1. CuCl2(001), reaction Cu(OiPr)* + Cl* → Cu vacancy + CuCl(OiPr)(g) at a top Cu atom (originally bonded to 4 Cl), 1.67 nm² cell: HSE06-D3(BJ)//r2SCAN+rVV10 (remark: not checked against measurements; a lower magnetic state may exist; its electronic state is in doubt) desorption energy of the volatile etch product 3.63 eV
2. Q³ α-cristobalite SiO2(101) surface (4.9 SiOH nm⁻²), band of the rock of CH3 bonded to N (mixed with the antisymmetric deformation of CH3 bonded to N; the highest in wavenumber of 3 such; 3 modes per cell) at the reacting site after the step B-O-H* + Hf(NMe2)4 → B-O-Hf(NMe2)3* + HNMe2 (earlier: BCl3 binds at O-H and loses Cl as HCl, then H2O replaces the grafted group's Cl with OH, releasing HCl (twice)), cell area 1.6 nm²: rev-vdW-DF2 (remark: not checked against measurements; the product may have lower forms) infrared band strength per cell for out-of-plane polarisation 28 km/mol
3. H3PO4 attack on a MoO2(OH)-OMoO2OH cluster representing MoO3 with Mo–O bond rupture in aqueous medium, no further explicit solvent waters, etchant at 1 M, metal binds the new group first: PBE0-D3(BJ)/SMD//B3LYP-D4 (remark: this method missed its lab check; includes the metal's uptake of water; the metal may hold too few waters; forms with a further bridge, which can be much lower, were left out) ΔG_PC relative to isolated reactants (T = 25 °C) 2.8 kJ mol⁻¹
4. β-silicon nitride, B at the Si position neighboring Mg at the Si position, charge 0, spin 1/2, about C1 symmetry, nucleus: Si with 4 N at 1.70 to 1.85 Å, 1.85 Å from the atom with the most spin: HSE06 hybrid DFT (remark: the isotropic part lacks core polarization) isotropic HFCC of ²⁹Si 22.7 MHz, ²⁹Si anisotropic HFCC A_aniso (A∥ = A_iso + 2A_aniso) 0.70 MHz